Calculated properties

(0001)-oriented β-Si3N4 with 6.0 NH2 and 6.0 NH surface species per nm², band of the symmetric N-H stretch of NH2 bonded to Si (one mode per cell) at the reacting site after the step N-H* + HfBr4 → N-HfBr3* + HBr, simulation cell of 1.5 nm²
functional: DFT-PBEsol
remark: the product may have lower forms
average length of the bonds undergoing the stretching vibration: 1.022 Å

amorphous multicomponent oxide with In, Ga and Zn cations in a mole ratio of 3:2:1, In atom (neighbours O at 2.12, 2.12, 2.14, 2.18 and 2.19 Å; nearest metal In at 3.10 Å; 3.3 Å from the defect) at interstitial H (charge +1; as a hydroxyl; nearest metals In at 2.4 Å, In at 2.6 Å, Ga at 3.0 Å, In at 3.1 Å and In at 3.3 Å)
functional: DFT (r2SCAN)
remark: such values missed their lab check, which had only other elements; a learned potential made the glass
¹¹⁵In NMR quadrupolar coupling parameter C_Q: 266 MHz
EFG tensor asymmetry: 0.02

cassiterite (SnO2), niobium–gallium defect pair (Nb_Sn–Ga_Sn), most favourable atomic arrangement for each defect charge
functional: hybrid DFT (HSE06)
remark: not checked against measurements
lowest eigenvalue of the elastic dipole tensor in charge state 0 (positive for lattice expansion): -11.9 eV
middle principal value of the elastic dipole tensor Pij at q = 0 (positive = expands the crystal): -10.5 eV
P1 in the 0 charge state (elastic dipole principal values ordered P1 ≥ P2 ≥ P3, positive for dilatation of the crystal): -4.9 eV

4H-SiC, hydrogen–vacancy defect pair (H_i–V_C), hexagonal C site, spin moment 0 μB in charge state +3 and 1 μB in charge state +2, metastable in charge state +3
functional: hybrid DFT (HSE06)
remark: one charge is never the lowest (negative U); one vibration describes it poorly; such values missed their lab check
SHR in charge state +3, from the geometry of charge state +2: 10
ħω_eff, charge state q = +3, along the +3/+2 configuration coordinate: 57 meV
SHR in charge state +2, from the geometry of charge state +3: 6.0
ħω_eff, charge state q = +2, along the +3/+2 configuration coordinate: 126 meV

amorphous HfO2 with 6.7 F per nm², O atom (bonded to H and C; donating an H bond to F) of intact adsorbed HCOOH, coverage 0.84 per nm²
functional: r²SCAN ΔSCF on r²SCAN+rVV10 geometries
remark: its lab check passed, but had no case like this; one small patch, and a learned potential made the glass; the surface is metastable, as it has a lower form; at best metastable, as a reacted form is lower; a bond of the surface opens; less sure, as electrons probably drifted into a level that the hole pulls down
BE(O 1s) relative to E_vac of the surface prior to adsorption (single-line experimental calibration): 539.94 eV
O 1s binding energy shift relative to the substrate peak: 4.31 eV
core-hole screening contribution to the O 1s BE shift relative to the substrate signal: 1.77 eV

Ta-site In in amorphous Ta39Al14N47, sample mean, one value per site
functional: RPBE on r²SCAN geometries
remark: not checked against measurements; a learned potential made the glass
E_f of the substitutional defect relative to bulk In and bulk Ta: 2.83 eV

wurtzite GaN (P63mc), Fe on Ga's site next to Si on Ga's site, charge +1, spin 5/2, about C1 symmetry
functional: PBEsol on HSE06 geometries
total spin-up minus spin-down population of the Fe atoms: 3.83 electrons
total spin-up minus spin-down population of the Ga atoms: 0.16 electrons
total spin-up minus spin-down population of the N atoms: 0.99 electrons
total spin-up minus spin-down population of the Si atoms: 0.01 electrons

freestanding (111)-oriented brookite (Pbca) TiO2 film 4 cation layers thick, orientation given for a 9.2 × 5.4 × 5.1 Å bulk cell, each surface carrying 7 adsorbed H2O per 74 Å²
functional: r²SCAN+rVV10
remark: not checked against measurements
longitudinal surface stress along the 7.47 Å edge of the surface cell (negative if compressive): 0.45 N/m
surface stress perpendicular to the 7.47 Å cell edge (tensile positive): -0.06 N/m
magnitude of the surface stress fxy (x along the 7.47 Å cell edge): 0.14 N/m

ordered In0.5Al0.5P (P-4m2), interstitial manganese atom (Mn_i)
functional: hybrid DFT (HSE06)
remark: a lower state may be missing; this method missed its lab check on levels
ZPL for capture of a valence-band hole (initial charge state +1): 1.55 eV
E_rel (h⁺ capture at q = +1): 0.13 eV
vertical emission energy for radiative hole capture by the +1 state: 1.42 eV
luminescence band width at 300 K for capture of a hole by the defect with charge +1: 0.19 eV

monoclinic Ga2O3, titanium–germanium defect pair (Ti_Ga–Ge_Ga), charge +1, spin 1/2, on the Ga site with 4 O at a mean 1.84 Å and the Ga site with 6 O at a mean 2.00 Å, about C1 symmetry, nucleus: Ga with 4 O at 1.83 to 1.87 Å, 3.43 Å from the atom with the most spin
functional: r²SCAN on HSE06 geometries
⁶⁹Ga quadrupolar coupling constant CQ: 14.8 MHz
Voronoi spin population of the atom: 0.001 electrons

zincblende GaAs (F-43m), tin–boron defect pair (Sn_Ga–B_Ga), charge +1, Cs symmetry, local vibrational mode: the 3rd highest of 3
functional: DFT (r2SCAN)
fractional contribution of the defect's boron atom to the kinetic energy of the mode: 0.94
fraction of the mode's kinetic energy on one As atom 2.18 Å from the defect B atom: 0.03
vibration angle of the defect's B atom from a ⟨111⟩ direction: 15 degrees

rhombohedral Bi2Se3 (R-3m), Fe on Bi's site, with the pure elements as reservoirs
functional: rev-vdW-DF2 with HSE06 band edges
remark: not checked against measurements
defect formation energy E^f for a mid-gap Fermi level: 1.05 eV
defect charge state q (EF at midgap): 0.00 e